Computed values

orthorhombic copper metasilicate in Pmma, no. 51, under biaxial strain of -1.6% in the (001) plane by mBEEF (remark: not the ground state; doubtful) → effective mass of electrons 2.40 m_0
hexagonal CsZnP in P-6m2, no. 187, uniaxial strain ε = -1.6% along [1-100] by mTASK → effective mass of electrons 0.38 m_0